Calculated properties

Formula & Symmetry & Functional & Remark & Result \\
\hline
Hf5GaGe3 & #193 & r2SCAN & - & D_calc 11.91 g/cm³; energy above the lowest-energy combination of other phases 52 meV atom⁻¹; cohesive energy per atom 5.82 eV/atom; Fermi-level density of states 0.54 per eV per atom \\
K3TmV2O8 & #164 & r2SCAN & 4f levels left out & calculated E_g 3.78 eV \\
Al16Ga30In2N48 doped with sulfur and strained to +0.6% & - & HSE (32% exact exchange) & - & mixing energy with respect to the strain-free binaries 23 meV per cation \\
Na2TiTeO6 & #146 & r2SCAN & - & elongation of the Wulff shape 1 \\